* gas-phase DEA pathway from SnH$_3$(SiH$_3$) to the fragment anion SiH$_3$⁻ and its neutral counterpart SnH$_3$: ωB97M-V//ωB97X-D3(BJ) (remark: not checked against measurements) thermodynamic threshold (T = 0 K) 1.40 eV
* product complex of the gas-phase ligand exchange Ir(acac)(cod) + AlH3 → IrH(cod) + AlH2(acac), singlet; acac: acetylacetonate, cod: 1,5-cyclooctadiene: ωB97X-D3(BJ) ΔS with respect to the free reactants at 298 K and 1 bar -153.2 J/(mol K), length of the additional Ir-Al bond between the two reactants 2.41 Å, Ir-Al Mayer bond order (extra bond between the reactants) 0.77, length of the additional Ir-H bond between the two reactants 1.66 Å, Ir-H Mayer bond order (extra bond between the reactants) 0.67, Hirshfeld partial charge summed over the first reactant's atoms -0.03 e
* hexagonal dihafnium sulfide (P6$_3$/mmc), r2SCAN-optimized geometry: PBEsol average Fermi velocity 4.16 ×10⁵ m/s
* wurtzite GaN co-doped with Mg (4.17% of cation sites) and Zr (4.17% of cation sites), single-domain, fully relaxed Ga$_{44}$Mg$_2$Zr$_2$N$_{48}$ supercell, one special quasi-random structure: r2SCAN+rVV10 (remark: not checked against measurements) stiffness coefficient C11 341 GPa, stiffness coefficient C12 136 GPa, stiffness coefficient C13 104 GPa, stiffness coefficient C33 362 GPa, stiffness coefficient C44 90 GPa
* C54 TiSi$_2$ with S substituted on Si sites at the (131) twin boundary, one solute per 0.73 nm² of boundary, lattice parameters ordered a < b < c: RPBE (remark: not checked against measurements) free-surface minus interface segregation energy per solute atom (Rice-Wang, negative = embrittling), with the most stable site on either fracture surface -1.07 eV
* amorphous HfO$_2$ with 6.7 F/nm², ligand transfer F* + AlCl(CH3)2 → Cl* + AlF(CH3)2, which hands Cl to a top Hf atom (originally bonded to 5 F and 1 O), A = 1.19 nm² per surface cell: transition-state theory on HSE06-D3(BJ)//r2SCAN+rVV10 (remark: r2SCAN+rVV10 missed its lab check on barriers; a higher saddle may lie on the way; a lower path may exist; one patch of a glass that a learned potential made; the barrier may be largely the molecule's release from another site; the products lie above the transition state; the surface is metastable, as it has a lower form) log10 of the rate constant (s⁻¹) from the adsorbed state at 150 °C 1.5, log10 of the rate constant (s⁻¹) from the adsorbed state at 250 °C 3.6, log10 of the rate constant (s⁻¹) from the adsorbed state at 350 °C 5.0
* the reaction Sc(N(CH3)2)3(g) + 6 [AlH(CH3)2]2(g) → Al3Sc(s) + 9 Al(CH3)3(g) + 3 HCN(g) + 9 H2(g): optB88-vdW//rev-vdW-DF2 (remark: this method missed its lab check, putting depositions too far uphill) reaction energy (electronic) 9.30 eV, Δ$_r$G at 200 °C, p$_i$ = 1 bar for every gas -1.70 eV, Δ$_r$G at 300 °C, p$_i$ = 1 bar for every gas -3.69 eV, Δ$_r$G at 400 °C, p$_i$ = 1 bar for every gas -5.69 eV
* Ti single atom on defective free-standing 1H-WS$_2$ monolayer with a seven-atom vacancy (1 W + its 6 S neighbours), as-landed position, N$_{sheet}$ = 74 with PBC: r2SCAN+rVV10 E$_{HOMO}$ − E$_{vac}$ (atom side) -5.74 eV, absolute LUMO level on the vacuum scale, atom side -5.41 eV
* Si(100)-(2×1) surface with all dimers doubly occupied by Cl (one per dimer atom), one impact of a neutral 50 eV Ar atom, incident at 75° from the normal, on a line that passes 0.97 Å from Cl 1.9 Å above the top and 0.70 Å from Cl 1.9 Å above the top, slab at 0 K, at the moment of the greatest force on the projectile: r2SCAN+rVV10 on r2SCAN geometries (remark: not checked against measurements; one trajectory, not a mean) potential energy U, with U = 0 for the slab at rest and the projectile infinitely far away 6.23 eV
* amorphous SiO2 with 4.1 OH per nm², reaction [C4H10O2Si]H* + HfCl4 → [C4H10O2Si]HfCl3* + HCl at a full inhibitor layer of butyltrihydroxysilane (bound by Si(nBu)(OH)3 + H* → SiC4H11O2* + H2O; 2.8 per nm²), less one molecule per cell,, 1.45 nm² cell, gas at 10 Pa: transition-state theory on rev-vdW-DF2//r2SCAN+rVV10 (remark: not checked against measurements; one patch of a glass that a learned potential made; the slab has a lower form; with estimated vibrations) log10(net TOF / s⁻¹) at 150 °C, without competing reactions 4.1, log10(net TOF / s⁻¹) at 250 °C, without competing reactions 4.1, log10(net TOF / s⁻¹) at 350 °C, without competing reactions 4.1
* clean Si(001) 2×1, reaction SiHCl3(g) → SiCl3* + H* (dissociative adsorption) at the two atoms of one dimer (bare Ge and bare Ge), lateral cell area of 2.36 nm²: RPBE//r2SCAN+rVV10 (remark: r2SCAN+rVV10 missed its lab check on barriers) activation energy from the adsorbed state 0.63 eV, ΔE$_{TS}$ with reactants at infinite separation as reference 0.83 eV, activation energy of the reverse reaction 1.68 eV, maximum uphill energy along the reaction pathway, from any state to any later one 0.83 eV
* Fe–Ba pair (neutral atoms, isolated), lowest electronic state found, unrestricted calculation: scalar-relativistic r2SCAN ⟨S²⟩(R = 2.2 Å) 2.44
* O interstitial in amorphous In-Ga-Zn-O (In:Ga:Zn = 5:1:6), at a site where it rests at charge 0 as a peroxide ion, with O bonded to In at 2.20 Å, In at 2.28 Å, In at 2.55 Å, and O bonded to In at 2.23 Å, In at 2.28 Å, Zn at 2.40 Å, Fermi level at the conduction band minimum, against ½O2: HISS (remark: a learned potential made the glass; not checked against measurements, and a related check on crystals missed; one site in one model) charged-state formation energy (q = 0) 0.71 eV
* HfZrO4 (Pc), Mg on Hf's site, polar orthorhombic phase, Hf and Zr in alternate (001) planes, charge -1, spin 1/2, about C1 symmetry, nucleus: O with 2 Zr at 2.05 to 2.14 Å and 1 Hf at 2.14 Å, 2.79 Å from the atom with the most spin: DD-PBE0 on HSE06 geometries isotropic part of the ¹⁷O hyperfine tensor -5.00 MHz, ¹⁷O anisotropic HFCC A$_{aniso}$ (A∥ = A$_{iso}$ + 2A_aniso) -4.21 MHz, ¹⁷O NQCC 2.19 MHz, net spin within the atom's Voronoi cell 0.022 electrons
* ceria (CeO$_2$) (Fm$\bar{3}$m), Na dopant on a Ce site: r2SCAN (remark: the spin is unsure) no. of unpaired electrons for defect charge +1 2, no. of unpaired electrons for defect charge 0 1, no. of unpaired electrons for defect charge -3 0.0, Na site-projected magnetic moment inside the PAW augmentation sphere, defect charge +1 0.00 Bohr magnetons, Na site-projected magnetic moment inside the PAW augmentation sphere, defect charge 0 0.00 Bohr magnetons
* amorphous In-Zn oxide (In:Zn = 1:1), Zn atom (bonded to 4 O; to 5 O without the defect; 3.51 Å from the defect) at interstitial H (charge +1; as a hydroxyl; nearest metals Zn at 2.2 Å, Zn at 2.3 Å, In at 2.4 Å, Zn at 2.8 Å and In at 2.9 Å): HSE06 on r2SCAN geometries (remark: such values missed their lab check; a learned potential made the glass) zinc-67 quadrupolar coupling C_Q 24.6 MHz
* orthorhombic Sr$_2$Bi$_3$ (Pnna), DFT structure at the r2SCAN level, a axis longest and c shortest: LAK + Boltzmann transport with a constant mean free path (remark: the same calculation in r2SCAN missed its lab check; without dispersion, so weakly bound layers or chains may lie too far apart; so anisotropic that a polycrystal's value can lie far from the mean) ordinary R$_H$ (B ∥ a, B → 0, 295 K) 1.66 ×10⁻¹⁰ m³/C, ordinary Hall coefficient for B ∥ b and ω$_{cτ}$ ≪ 1 at 295 K (R$_H$ < 0 for electrons) -11.5 ×10⁻¹⁰ m³/C, weak-field ordinary Hall constant at 295 K for a c-axis field (positive if hole-like) -10.2 ×10⁻¹⁰ m³/C, directional mean of the ordinary Hall coefficient for ω$_{cτ}$ ≪ 1 at 295 K (R$_H$ < 0 for electrons) -6.71 ×10⁻¹⁰ m³/C
* coherent epitaxial Al film on Ag(100), 2 ML coverage: r2SCAN+rVV10 workfunction 4.54 eV, shortest bond from the contact layer to a substrate Ag atom 2.79 Å, q$_{Bader}$ per atom (first layer) 0.41 e, surface-layer spin moment per atom, magnitude, from Hirshfeld analysis 0.00 Bohr magnetons
* anatase TiO2 (I41/amd), N migration by the interstitial mechanism, path: the lowest for long-range travel, charge +3: HSE06 (remark: not checked against measurements) diffusion energy barrier 1.73 eV, migration volume (positive if pressure raises the barrier) -0.2 Å^3, biaxial strain sensitivity of the activation energy for migration, (001) plane, tension positive 49 meV/%, lower limit over orientations of the slope of hopping barrier versus tensile strain, uniaxial loading along [100] 8 meV/%, max. dE_m/dε over orientations (uniaxial stress ∥ [100], tensile ε > 0) 31 meV/%
* clean (0001) surface of β-Si$_3$N$_4$, C atom (bonded to 3 H, and to Si of the surface) of intact adsorbed InMe3, areal coverage of 0.67 per square nanometer: PBEsol ΔSCF on r2SCAN+rVV10 geometries (remark: not checked against measurements; the surface is metastable, as it has a lower form; partly dissociated, with a bond stretched by over 18%; at best metastable, as a reacted form is lower) C 1s core-electron binding energy shift (ΔCEBE) from C attached to 3 H and one In in gaseous Me3In 0.27 eV
* SiC (P63mc), As on Si's site at the C core of the basal 90° Shockley partial, 4H polytype, Burgers vector 1/3⟨1-100⟩, line along ⟨11-20⟩, glide plane (0001), core structure: glide set, with the double-period reconstruction, one defect per 12.3 Å of line: r2SCAN (remark: not checked against measurements) core-site defect level (+1/-1) above bulk E$_v$ 1.95 eV
* reaction Ir(MeCp)(chd)* + O* → Ir(cyclo[CH2CHCHCHCHCH])(MeCp)* + OH* on Ir(111) precovered with 7.4 O per nm², 1.61 nm² cell, chd: 1,3-cyclohexadiene: optB88-vdW//rev-vdW-DF2 (remark: the same calculation in rev-vdW-DF2 missed its lab check on clean surfaces' barriers; the barrier may be too high, as the path starts above the reactants' lowest state; the clean surface's cell may differ in width) TS energy shift, covered minus clean surface, gas-referenced 0.24 eV
* oxygen-vacancy–fluorine complex near the interface of an amorphous HfO$_2$ film on amorphous In$_2$O$_3$, 1.3 Å into the a-In$_2$O$_3$ from interface 1: HISS (remark: one site in one model; a nearby site is lower; a lower state of another sort isn't counted; a lower structure may be missing; not checked against measurements) DFT reaction energy of passivation against F$_2$ molecules, E$_F$ at mid-gap in amorphous In$_2$O$_3$ (negative values exothermic) -2.82 eV, ΔE$_{pass}$ for HF → passivated defect + 1/2 H$_2$, E$_F$ at midgap of a-In$_2$O$_3$ (negative = exothermic) 0.22 eV
* two H trapped at one O vacancy in amorphous In–Ga–Zn–O with an In:Ga:Zn cation ratio of 1:4:1: HSE06 (relaxed in HSE06) (remark: a learned potential made the glass; not checked against measurements; the RPA puts such levels lower in energy) SD of the (+2/0) CTL over sites 0.33 eV, site-to-site variation (standard deviation) of the +2/0 level, after any energetically favourable hop at each charge 0.26 eV